We ran GGA-PBE on a zirconium dopant on a scandium site (Zr_Sc) (site 1 of 2) in InSc2YN4 (I-4m2, no. 119) (1 out of 8) and found that its cell parameter a is 4.682 angstrom, its c-axis lattice parameter is 9.374 angstrom, its average nearest-neighbor distance at the 6-coordinate dopant site is 2.272 angstrom and its relative change in volume per atom is 0.530 %.
When a (100) slab of zirconium oxide (ZrO2) (Pca21, no. 29) (film thickness 5.3 Å) is calculated with revPBE (remark: doubtful: it includes the strain energy of another functional's geometry), the E_surf is 0.9 J m-2. When ZrO2 (monoclinic, P21/c) is measured, the mean surface energy is 2.9 J/m² (surface enthalpy, hydrated surface, averaged over facets, calorimetry on nanoparticles).